{"compound": "monoclinic W2VCN2", "space_group": "C2", "system": "under 15 GPa pressure", "method": "DFT (r2SCAN)", "remark": "without LO-TO splitting", "ω_max(Γ) [cm^-1]": 766}
{"compound": "tetragonal CdZnHfSc", "space_group": "P4mm", "method": "PET-OMat-S (machine-learned potential)", "remark": "without LO-TO splitting", "ω_max(Γ) [cm^-1]": 193}
{"compound": "thortveitite (Sc2Si2O7)", "space_group": "C2/m", "system": "biaxial ε∥ = -2.4%, (001) plane", "method": "DFT (PBEsol)", "remark": "without LO-TO splitting", "ω_max(Γ) [cm^-1]": 1160}
{"compound": "cubic AlIn2AgF6", "space_group": "Fm-3m", "method": "DFT (PBEsol)", "remark": "without LO-TO splitting", "ω_max(Γ) [cm^-1]": 557}